Calculated properties

* Cu2O(100) with 5.6 bridging OH per nm² (a model of copper's native oxide), carrying the product of Ru(C6H6)(chd) → C12H13Ru* + H* (by C-H scission, and then H2O leaves to the gas, taking the surface's OH with it), reaction Ru(chd)(C6H5)* + H2 → RuH(C6H5)(chd·H)*, 1.43 nm² cell: optB88-vdW//r2SCAN+rVV10 (remark: not checked against measurements; a barrierless path may exist; a lower path may exist; the precursor's own reaction is doubtful) reaction barrier from the adsorbed state 1.50 eV, transition-state energy relative to the separated reactants 1.38 eV